LaNbO3(TeO3) (P-1) was studied in r2SCAN, where its incompressibility equals 92 GPa.
Within r²SCAN+U, ordered Sr0.75Ca0.25V3O8 (C2/m) is found to have an incompressibility of 63 GPa.
Ti3C2 (P-3m1) was studied in r2SCAN, where its incompressibility equals 165 GPa.
BiGaTe2 (R-3m) was studied in r²SCAN+rVV10, where its incompressibility equals 39 GPa.
NaCu3Sb2 (C2/m) was studied in r2SCAN, where its incompressibility equals 50 GPa.
Within r²SCAN+D4, hexagonal GeSb4Te7 (P-3m1) (no spin) is found to have an incompressibility of 31 GPa.
Within r²SCAN+rVV10, ordered CuGa0.5Al0.5O2 (P2/m) is found to have an incompressibility of 186 GPa.
Within r²SCAN+rVV10, AgGaGeSe4 (I-4) is found to have an incompressibility of 39 GPa.
Y3Cu4Ge4 (Immm) was studied in r2SCAN, where its incompressibility equals 106 GPa.
Mg2GeSe4 (Pnma) was studied in r2SCAN, where its incompressibility equals 48 GPa.
Sr4CoNbO8 (Cmmm) was studied in r2SCAN, where its incompressibility equals 141 GPa.
Ca4YTe5 (I4/mmm) was studied in r²SCAN+rVV10, where its incompressibility equals 47 GPa.
YHfN2 (R-3m) was studied in PBEsol, where its incompressibility equals 226 GPa.
Li4Ag4In (I4/mmm) was studied in r2SCAN, where its incompressibility equals 51 GPa.
A15 Mo3Ga (Pm-3n) was studied in r2SCAN, where its incompressibility equals 244 GPa.
Within r2SCAN, Ca2GaGeN (P21/m) is found to have an incompressibility of 61 GPa.